DFT results

Q: What does DFT (r2SCAN) give for interstitial F at the coincidence interface of B20 CoSi(001) with TiN(001) (most energetically favourable site, 1 impurity atom per 0.77 nm², cell matching 4:9, misorientation 0°, strain on TiN -2.4%/-2.4%) (remark: an idealized interface, with no sites tried inside the TiN; r2SCAN probably overstates its magnetism; may not be fully relaxed; the host has moments that may be an artifact; the interface was relaxed in a higher electronic state)?
A: The shortest F–Si interatomic distance involving the solute is 1.75 Å, the shortest F–Ti interatomic distance involving the solute is 1.93 Å, the shortest F–Co interatomic distance involving the solute is 2.03 Å, the q_Bader of the F solute is -0.90 e, the magnetic moment of the F solute (Hirshfeld) is 0.02 μB and the Voronoi cell volume of the F solute is 10.9 Å3.